Computed values

Hf2S (dihafnium sulfide) in P6_3/mmc, (10-10) surface plane, 8.8 Å film
functional: PBE
electronic DOS in a window of about ±0.2 eV centered on the Fermi energy: 0.901 states/eV per atom

TaTiC, (11-20) film, about 9 Å thick, with V for the outermost Ta
functional: PBE
electronic DOS in a window of about ±0.2 eV centered on the Fermi energy: 0.813 states/eV per atom

HfTi2CN2 in Immm, (010) surface plane, 4.4 Å film
functional: PBE
electronic DOS in a window of about ±0.2 eV centered on the Fermi energy: 0.467 states/eV per atom

ZrTiSi4 in Amm2
functional: PBE
electronic DOS in a window of about ±0.2 eV centered on the Fermi energy: 0.225 states/eV per atom

CoTaSb in F-43m, (110) surface plane, 6.3 Å film
functional: PBE
electronic DOS in a window of about ±0.2 eV centered on the Fermi energy: 0.568 states/eV per atom

FeB (iron monoboride) in I4_1/amd, (110) surface plane, 4.1 Å film
functional: PBEsol
electronic DOS in a window of about ±0.2 eV centered on the Fermi energy: 0.760 states/eV per atom
spin polarisation of the electronic states near the Fermi level: -42.09 %
largest atomic spin magnetic moment: 1.572 Bohr magnetons

MnP-type PtGe in Pnma, (010) surface, 5.5 Å film
functional: revPBE
electronic DOS in a window of about ±0.2 eV centered on the Fermi energy: 0.482 states/eV per atom

delta′-niobium mononitride in P6_3/mmc
functional: LDA
electronic DOS in a window of about ±0.2 eV centered on the Fermi energy: 0.198 states/eV per atom
Fermi velocity averaged over the Fermi surface: 4.887 10⁵ m/s

PdPtSi2 in Pmn2_1, (100) surface plane, 3.6 Å film
functional: PBE
electronic DOS in a window of about ±0.2 eV centered on the Fermi energy: 0.626 states/eV per atom

NbSc in P-6m2, (11-20) surface plane, 4.6 Å film
functional: PBE
electronic DOS in a window of about ±0.2 eV centered on the Fermi energy: 1.632 states/eV per atom

Pb2MoZrHf2 in Immm, (001) surface plane, 15.1 Å film
functional: PBEsol
electronic DOS in a window of about ±0.2 eV centered on the Fermi energy: 0.553 states/eV per atom

PtNiGe2 in P21/m, (010) surface, 5.4 Å film
functional: PBEsol
electronic DOS in a window of about ±0.2 eV centered on the Fermi energy: 0.523 states/eV per atom

W (wolfram) in Im-3m, (110) surface plane, 6.7 Å film
functional: PW91
electronic DOS in a window of about ±0.2 eV centered on the Fermi energy: 0.881 states/eV per atom

CoAgCu2 in P4/mmm, (110) surface, 5.7 Å film
functional: PBE
remark: doubtful
electronic DOS in a window of about ±0.2 eV centered on the Fermi energy: 0.745 states/eV per atom

MnP-type CrP in Pnma, (001) surface, 5.9 Å film
functional: LDA
remark: doubtful
electronic DOS in a window of about ±0.2 eV centered on the Fermi energy: 1.266 states/eV per atom

TiHfN in Pmn2_1
functional: PBE
electronic DOS in a window of about ±0.2 eV centered on the Fermi energy: 0.448 states/eV per atom